First-principles data

HSE run on V_O plus 2 N replacing 2 neighboring O, near the a-Al2O3/a-InGaZnO4 heterointerface, 0.4 angstroms inside the Al2O3 (amorphous) from interface 2 (remark: one site in one model; shallow levels aren't counted; a nearby site is lower; a lower state of another sort isn't counted; the defect moves or rebonds away from this site; includes a wider rearrangement of the stack) finished: stable charge with the Fermi level at the VBM of amorphous InGaZnO4 = 4 e, stable charge with the Fermi level at the CBM of amorphous InGaZnO4 = 2 e